Simulation summary

| Compound | Space group | Theory | Result |
|---|---|---|---|
| Cs$_{4}$ThO$_{4}$ (cesium thorium oxide) | C2/m | r²SCAN+rVV10 | number of 5p electrons per cesium atom in filled states 5.9; mean energy of the filled cesium 5p states measured from the valence band edge -8.32 eV; number of 6d electrons per thorium atom in filled states 1.5; mean energy of the filled thorium 6d states measured from the valence band edge -1.74 eV; number of 5f electrons per thorium atom in filled states 0.7; mean energy of the filled thorium 5f states measured from the valence band edge -0.82 eV |
| Mg$_{2}$Ag$_{5}$Al intermetallic | Pbam | DFT (r2SCAN) | number of 4d electrons per silver atom in filled states 9.8; mean energy of the filled silver 4d states measured from the Fermi level -5.41 eV; number of 3p electrons per aluminum atom in filled states 3.0; mean energy of the filled aluminum 3p states measured from the Fermi level -3.34 eV |
| CsNa$_{2}$AuO$_{2}$ (cesium sodium gold oxide) | Pnnm | DFT (r2SCAN) | number of 5p electrons per cesium atom in filled states 5.9; mean energy of the filled cesium 5p states measured from the valence band edge -8.45 eV; number of 5d electrons per gold atom in filled states 9.4; mean energy of the filled gold 5d states measured from the valence band edge -3.31 eV; number of 2p electrons per oxygen atom in filled states 5.2; mean energy of the filled oxygen 2p states measured from the valence band edge -1.72 eV |
| RhAsS | Pca2$_{1}$ | DFT (r2SCAN) | number of 4d electrons per rhodium atom in filled states 8.1; mean energy of the filled rhodium 4d states measured from the valence band edge -2.45 eV; number of 4s electrons per arsenic atom in filled states 1.6; mean energy of the filled arsenic 4s states measured from the valence band edge -10.71 eV; number of 4p electrons per arsenic atom in filled states 3.2; mean energy of the filled arsenic 4p states measured from the valence band edge -3.42 eV |
| Fr$_{2}$KAmF$_{6}$ (francium potassium americium fluoride) | Fm-3m | DFT (r2SCAN) | number of 2p electrons per fluorine atom in filled states 5.6; mean energy of the filled fluorine 2p states measured from the valence band edge -4.72 eV |
| LaRhSbO | P4/nmm | DFT (r2SCAN) | number of 5d electrons per lanthanum atom in filled states 1.4; mean energy of the filled lanthanum 5d states measured from the Fermi level -4.59 eV; number of 4f electrons per lanthanum atom in filled states 0.2; mean energy of the filled lanthanum 4f states measured from the Fermi level -3.63 eV; number of 4d electrons per rhodium atom in filled states 8.4; mean energy of the filled rhodium 4d states measured from the Fermi level -3.07 eV |
| C$_{17}$H$_{16}$N$_{2}$O$_{4}$ | P-1 | r²SCAN+rVV10 | number of 2p electrons per nitrogen atom in filled states 3.3; mean energy of the filled nitrogen 2p states measured from the valence band edge -6.06 eV |
| BaZnAl | P-6m2 | DFT (r2SCAN) | number of 5p electrons per barium atom in filled states 6.0; mean energy of the filled barium 5p states measured from the Fermi level -13.72 eV; number of 3d electrons per zinc atom in filled states 10; mean energy of the filled zinc 3d states measured from the Fermi level -7.18 eV; number of 3p electrons per aluminum atom in filled states 3.2; mean energy of the filled aluminum 3p states measured from the Fermi level -1.34 eV |
| CsRbAgCl$_{4}$ (cesium rubidium silver chloride) | Cmcm | r²SCAN+rVV10 | number of 3p electrons per chlorine atom in filled states 5.6; mean energy of the filled chlorine 3p states measured from the Fermi level -2.10 eV |
| La$_{12}$Ru$_{3}$In$_{2}$ intermetallic | I4/mmm | DFT (r2SCAN) | number of 5d electrons per lanthanum atom in filled states 2.1; mean energy of the filled lanthanum 5d states measured from the Fermi level -1.49 eV; number of 4f electrons per lanthanum atom in filled states 0.1; mean energy of the filled lanthanum 4f states measured from the Fermi level -1.34 eV; number of 4d electrons per ruthenium atom in filled states 7.3; mean energy of the filled ruthenium 4d states measured from the Fermi level -2.11 eV |
| tetragonal Pt$_{2}$MnGa | - | DFT (r2SCAN) | number of 4p electrons per gallium atom in filled states 2.5; mean energy of the filled gallium 4p states measured from the Fermi level -4.64 eV |
| HfZr$_{2}$Sb$_{2}$ (hafnium zirconium antimonide) | P4/mbm | DFT (r2SCAN) | number of 5p electrons per antimony atom in filled states 3.5; mean energy of the filled antimony 5p states measured from the Fermi level -4.10 eV |
| La$_{3}$YGe$_{2}$C | Immm | DFT (r2SCAN) | number of 5d electrons per lanthanum atom in filled states 1.9; number of 4f electrons per lanthanum atom in filled states 0.2; mean energy of the filled lanthanum 4f states measured from the Fermi level -1.34 eV; number of 4d electrons per yttrium atom in filled states 1.8; number of 4s electrons per germanium atom in filled states 1.4; mean energy of the filled germanium 4s states measured from the Fermi level -7.66 eV |
| Ir$_{2}$Zn$_{2}$Ga intermetallic | P4/mbm | DFT (r2SCAN) | number of 5d electrons per iridium atom in filled states 8.4; mean energy of the filled iridium 5d states measured from the Fermi level -3.16 eV; number of 3d electrons per zinc atom in filled states 10; mean energy of the filled zinc 3d states measured from the Fermi level -7.51 eV; number of 4s electrons per gallium atom in filled states 1.3; mean energy of the filled gallium 4s states measured from the Fermi level -7.74 eV |
| Y$_{2}$IrAuGa$_{4}$ intermetallic | Amm2 | DFT (r2SCAN) | number of 4d electrons per yttrium atom in filled states 2.1; mean energy of the filled yttrium 4d states measured from the Fermi level -2.66 eV; number of 5d electrons per iridium atom in filled states 8.0; mean energy of the filled iridium 5d states measured from the Fermi level -2.56 eV; number of 5d electrons per gold atom in filled states 9.4; mean energy of the filled gold 5d states measured from the Fermi level -5.55 eV |
| CaYAuTe$_{3}$ (calcium yttrium gold telluride) | P2$_{1}$/m | r²SCAN+rVV10 | number of 4d electrons per yttrium atom in filled states 1.9; number of 5d electrons per gold atom in filled states 9.8; mean energy of the filled gold 5d states measured from the valence band edge -4.38 eV; number of 5s electrons per tellurium atom in filled states 1.8; mean energy of the filled tellurium 5s states measured from the valence band edge -11.27 eV; number of 5p electrons per tellurium atom in filled states 4.8 |
| RhInGa intermetallic | P-62m | DFT (r2SCAN) | number of 4d electrons per rhodium atom in filled states 8.5; mean energy of the filled rhodium 4d states measured from the Fermi level -2.59 eV; number of 5s electrons per indium atom in filled states 1.0; mean energy of the filled indium 5s states measured from the Fermi level -5.99 eV; number of 5p electrons per indium atom in filled states 1.9; mean energy of the filled indium 5p states measured from the Fermi level -3.95 eV |
| HfCo7 | P4/mmm | DFT (r2SCAN) | number of 5d electrons per hafnium atom in filled states 3.4; mean energy of the filled hafnium 5d states measured from the Fermi level -3.26 eV; number of 3d electrons per cobalt atom in filled states 7.8; mean energy of the filled cobalt 3d states measured from the Fermi level -2.67 eV |
| Rb$_{3}$Zn$_{2}$CoF$_{9}$ (rubidium zinc cobalt fluoride) | P-3m1 | r²SCAN+U | number of 4p electrons per rubidium atom in filled states 6.0; mean energy of the filled rubidium 4p states measured from the valence band edge -8.38 eV; number of 3d electrons per zinc atom in filled states 10; mean energy of the filled zinc 3d states measured from the valence band edge -4.10 eV; number of 3d electrons per cobalt atom in filled states 7.1; mean energy of the filled cobalt 3d states measured from the valence band edge -2.08 eV |
| ordered In$_{0.8}$Ga$_{0.2}$Sn | Cmmm | DFT (r2SCAN) | number of 5s electrons per indium atom in filled states 1.4; mean energy of the filled indium 5s states measured from the Fermi level -4.36 eV; number of 5p electrons per indium atom in filled states 1.6; mean energy of the filled indium 5p states measured from the Fermi level -4.07 eV; number of 4s electrons per gallium atom in filled states 1.4; mean energy of the filled gallium 4s states measured from the Fermi level -5.19 eV |
| Sc4CSb2 | I4/mmm | DFT (r2SCAN) | number of 3d electrons per scandium atom in filled states 1.9; mean energy of the filled scandium 3d states measured from the Fermi level -2.58 eV; number of 2p electrons per carbon atom in filled states 3.5; mean energy of the filled carbon 2p states measured from the Fermi level -3.15 eV; number of 5s electrons per antimony atom in filled states 1.6; mean energy of the filled antimony 5s states measured from the Fermi level -10.16 eV |
| ordered KCd$_{0.5}$Zn$_{0.5}$Cl$_{3}$ | R-3 | r²SCAN+rVV10 | number of 3p electrons per chlorine atom in filled states 5.7; mean energy of the filled chlorine 3p states measured from the valence band edge -1.38 eV |
| Pd$_{6}$Pt$_{5}$Cu intermetallic | Cmmm | DFT (r2SCAN) | number of 4d electrons per palladium atom in filled states 9.2; mean energy of the filled palladium 4d states measured from the Fermi level -2.77 eV; number of 5d electrons per platinum atom in filled states 9.0; mean energy of the filled platinum 5d states measured from the Fermi level -3.03 eV; number of 3d electrons per copper atom in filled states 9.8; mean energy of the filled copper 3d states measured from the Fermi level -1.99 eV |
| ScCuAl$_{4}$ intermetallic | Cmcm | DFT (r2SCAN) | number of 3d electrons per scandium atom in filled states 2.0; mean energy of the filled scandium 3d states measured from the Fermi level -2.06 eV; number of 3d electrons per copper atom in filled states 9.7; mean energy of the filled copper 3d states measured from the Fermi level -4.73 eV; number of 3p electrons per aluminum atom in filled states 2.3; mean energy of the filled aluminum 3p states measured from the Fermi level -3.97 eV |